Computed values

At the r²SCAN+rVV10//rev-vdW-DF2 level, the reaction CH2CCH2* → CH2CCH* + H* on Mo(111) (remark: the same calculation in rev-vdW-DF2 missed its lab check) shows an E_TS − E_IS, with the adsorbed reactant as initial state of 0.22 eV and a transition-state energy relative to the gas-phase reactant of -2.69 eV. At the r²SCAN level, orthorhombic antipolar Hf0.5Zr0.5O2 (space group No. 61, Pbca) containing calcium on 3.12% of its cation sites and charge-balancing oxygen vacancies on 1.56% of its O sites (ε_xx = ε_yy = +1% referred to the polar phase's (001) plane, this phase's own lowest-energy orientation, one SQS realization, Zr16Hf15CaO63) (remark: not checked against measurements) shows an energy relative to the polar o-phase (Pca2_1) film of -15.0 meV per formula unit. According to scalar-relativistic r²SCAN, the Rh–La pair (neutral atoms, isolated) (lowest-energy state found, classical scattering from the repulsive branch, Rh incident on La at rest, as a function of laboratory energy) (remark: not checked against measurements) has a stopping cross section due to elastic nuclear collisions at 174 eV of 420 eV Å², a stopping cross section due to elastic nuclear collisions at 522 eV of 867 eV Å², a stopping cross section due to elastic nuclear collisions at 1741 eV of 1690 eV Å² and a stopping cross section due to elastic nuclear collisions at 5222 eV of 2770 eV Å². At the r²SCAN+rVV10 level, RuCp2 adsorbed on Si(100)-(2×1), with one Cl on each dimer atom (adsorbed as the whole molecule, 0.85 per square nanometre) (remark: not checked against measurements) shows a ΔE_ads (negative means binding) of -0.55 eV. At the r²SCAN on r²SCAN+rVV10 geometries level, one CO molecule in low-density amorphous SiO2 network (diffusion bottleneck of a single cell, in an Si9O9 ring, centered 2.6 Å from the closest atom of the guest-free glass, closest contact d(C–O) = 2.75 Å) (remark: not checked against measurements; the glass is a bond-switching model) shows an overall permeation barrier along the optimal minimum-energy path (MEP) through the glass, referenced to the isolated gas species of 0.11 eV and an energy barrier for diffusion along the easiest path through the glass (highest point minus lowest-energy site) of 0.19 eV. According to HSE06, N on O's site in hexagonal La2O3 (P-3m1) (on the 1a site with 6 La + 6 O neighbours at a mean 2.94 Å) (remark: this charge state isn't settled) has a nearest-neighbour distance d_NN of N (neighbour: O), charge +3 of 1.25 angstrom, a displacement of N from the lattice site in charge state +3 of 0.26 angstrom, a nearest-neighbour distance d_NN of N (neighbour: O), charge +2 of 1.37 angstrom, a displacement of N from the lattice site in charge state +2 of 0.15 angstrom, a nearest-neighbour distance d_NN of N (neighbour: La), charge 0 of 2.77 angstrom and a displacement of N from the lattice site in charge state 0 of 0.00 angstrom. According to r²SCAN, a freestanding 1.74-nm-thick (111)-oriented thin film of cobalt disilicide (CoSi2) (Fm-3m) (17-layer slab, Si-terminated on both sides, outermost Si–Si interlayer spacing 1.53 Å before relaxation, transport along [10-1] at 300 K) (remark: not checked against measurements) has a G_ball/W (ΔE_F = -0.2 eV) of 17.8 G₀/nm, a G_ball/W (ΔE_F = -0.1 eV) of 16.2 G₀/nm, a G_ball/W (ΔE_F = +0.1 eV) of 15.5 G₀/nm and a G_ball/W (ΔE_F = +0.2 eV) of 14.9 G₀/nm. At the HSE06 on r²SCAN geometries level, an O atom (bonded to 3 Ga at 1.81 to 1.94 Å) in a-In–Ga–Zn–O with cation ratio In:Ga:Zn = 1:4:1 (pristine, quenched model 2) (remark: such values missed their lab check; a learned potential made the glass) shows an electric quadrupole coupling constant C_Q of the O-17 nucleus of 3.79 MHz. At the rev-vdW-DF2//r²SCAN+rVV10 level, the reaction O-[C6H11]* + Hf(NMe2)4 → O-Hf(NMe2)3* + [C6H11]NMe2 (Hf(NMe2)4 = tetrakis(dimethylamido)hafnium) at a full inhibitor layer of 3-hexyne (bound by hexyne + H* → C6H11*; 2.7 per nm²), less one molecule per cell, on amorphous TiO2 with 4.1 OH per nm² (1.46 nm² cell) (remark: not checked against measurements; one patch of a glass that a learned potential made) shows an apparent barrier (transition state vs. separated reactants) of -0.14 eV, an activation energy from the adsorbed state of 0.56 eV, a ΔE, separated reactants → adsorbed products of -1.90 eV and a ΔE, separated reactants → separated products of -1.38 eV. At the harmonic transition-state theory on rev-vdW-DF2 level, the step in which adsorbed CH3C(O)O and adsorbed O react to give adsorbed CH2C(O)O and adsorbed OH on Cu(111) (remark: this method missed its lab check on barriers; no saddle was found on the path) shows a log10 of the forward rate constant in s⁻¹ at 200 °C, per site at unit coverages of 2.2, a log10 of the forward rate constant in s⁻¹ at 300 °C, per site at unit coverages of 4.2, a log10 of the forward rate constant in s⁻¹ at 400 °C, per site at unit coverages of 5.6 and a base-10 logarithm of the per-site reverse rate constant in s⁻¹ at 300 °C and unit coverages of 10.0. At the optB88-vdW//rev-vdW-DF2 level, atomic I adsorbed on Si-terminated tetragonal WSi2(112) (remark: the same calculation in rev-vdW-DF2 missed its lab check) shows a binding energy to the surface (negative if bound) of -2.76 eV and a formation energy referenced to gas-phase HI and H2 of -1.68 eV. At the HSE06 ΔSCF level, an O atom (bonded to 2 Si at 1.67 to 1.68 Å and 1 In at 2.34 Å; 5.4 Å from the defect's centre; 2.9 Å into the amorphous SiO2 from the interface) at an O vacancy (charge +2; 1.3 Å into the amorphous InGaZnO4 from the interface) in a stack of a-SiO2 on a-InGaZnO4 (remark: atoms' shifts narrowly missed their lab check; one small model of the interface; includes a wider rearrangement of the stack; atoms move off their sites; not converged with the cell's size) shows a change in the same atom's O 1s binding energy on introducing the defect of 1.70 eV. According to B2GP-PLYP-D3(BJ)//ωB97X-D3(BJ), the dissociative attachment process e + SiH2FI → H⁻ + SiHFI in the gas phase (remark: not checked against measurements) has a 0 K thermochemical limit for the reaction of 3.27 eV. At the r²SCAN level, an O atom (bonded to 4 In; 3.74 Å from the defect) at an O vacancy (charge 0; the missing O was bonded to 3 In; nearest metals In at 1.4 Å, In at 2.1 Å, In at 2.4 Å, In at 3.3 Å and In at 3.3 Å) in amorphous In-Zn oxide (In:Zn = 2:1) (remark: not checked against measurements; a learned potential made the glass; with the core hole its sign may differ) shows an initial-state contribution to the O 1s binding energy shift from the average over O atoms in the defect-free film of 0.14 eV and an initial-state chemical shift of the O 1s XPS binding energy from the same atom's defect-free value of 0.14 eV. According to r²SCAN-D4//ωB97X-D3(BJ), the Ru(CO)3···HI precursor complex on the gas-phase oxidative-addition pathway to RuHI(CO)3 (S = 0) (remark: not checked against measurements) has a relative enthalpy at 298 K (vs. separated reactants) of -92.1 kJ mol⁻¹. At the transition-state theory on ωB97M(2)//PBE0-D3(BJ) level, the gas-phase reaction TiCl3(OiPr) → TiHCl3 + Me2CO (remark: not checked against measurements; the saddle lies below the separated products; a structure keeps a stray imaginary mode) shows a lg(k∞/s⁻¹) at T = 200 °C of -10.3, a lg(k∞/s⁻¹) at T = 300 °C of -6.1 and a lg(k∞/s⁻¹) at T = 400 °C of -3.2. According to detailed balance with unit sticking on rev-vdW-DF2, SiH3N(CH3)2 surface species on a Mo3Si(110) slab with silicon termination (remark: this method missed its lab check on binding energies) has a log10(k_d/s⁻¹) for desorption at 200 °C of -4.4, a log10(k_d/s⁻¹) for desorption at 300 °C of -0.3 and a log10(k_d/s⁻¹) for desorption at 400 °C of 2.5. At the r²SCAN level, zinc blende GaN with Li on 2.08% of the cation sites and Zr on 4.17% of the cation sites (stress-free, one quasi-random Ga45Zr2LiN48 cell) (remark: not checked against measurements) shows an energy difference from the wurtzite phase, E − E_wurtzite of 25.2 meV per formula unit. According to PBEsol, Al,Ta-codoped polar orthorhombic ZrO2 (Pca2₁) with 3.12% Al and 3.12% Ta on the cation sites (unstressed, one Zr30AlTaO64 SQS, uniform polarization inversion, polar → tetragonal → reversed polar) (remark: not checked against measurements) has a polarization reversal barrier of 31.7 meV per formula unit, an energy of the switched state referenced to the as-built state, dopants staying on the same sites of 0.0 meV per formula unit and a c-axis spontaneous polarization, half the polarization change on switching of 51.8 μC/cm2. At the r²SCAN level, an Y-for-Ta substitution in LiNbO3-type lithium tantalate shows a Q_Bader(Y), q = +2 of 2.25 e and a Q_Bader(Y), q = -2 of 2.24 e. At the PBEsol level, wurtzite GaN with Sc on 50% of the cation sites ((0001) film at +1% biaxial strain, one quasi-random Ga24Sc24N48 cell, single domain) (remark: the same calculation in r2SCAN+rVV10 missed its lab check) shows an effective piezoelectric coefficient d33,f of a clamped film along the film normal of 27.12 pm/V. At the HSE06 + Boltzmann transport with a constant mean free path level, HfCuSi2 (P4/nmm) (r²SCAN geometry) (remark: the same calculation in r2SCAN missed its lab check) shows a 295 K ordinary Hall coeff. (low field, B along a, − for electrons, + for holes) of 6.63 ×10⁻¹⁰ m³/C, an ordinary Hall resistivity per unit field ρ_H/B at 295 K for weak B along c (negative for electron-like conduction) of 1.98 ×10⁻¹⁰ m³/C and an orientation-averaged normal Hall coefficient at 295 K (low field, negative for n-type conduction) of 5.08 ×10⁻¹⁰ m³/C. According to HSE06 ΔSCF on r²SCAN geometries, a Si-for-Ga substitution in cubic gallium phosphide (charge +1, atom: P with 1 Si at 2.28 Å and 3 Ga at 2.40 Å, 2.3 Å from the defect) (remark: such values missed their lab check, which had only other elements) has a binding-energy shift of the P 2p photoemission peak from its position in the defect-free material of 0.72 eV. According to r²SCAN + Kubo-Greenwood on PBEsol geometries, O atoms dispersed at random in the lattice interstices of niobium trialuminide (Al3Nb) (I4/mmm) (D0₂₂ structure, 6.2 defects per 100 lattice sites, static lattice, directionally averaged) (remark: not checked against measurements; the extrapolation to zero broadening is over 20% unsure; the cells have too few levels near the Fermi level for a sure extrapolation; the true value may be far higher, owing to localization; the host has few or slow carriers, so it may be off severalfold) has a residual (zero-temperature) resistivity of 543 micro-ohm cm and a specific residual resistivity of the defects ρ_0/c of 87 μΩ cm per % of sites.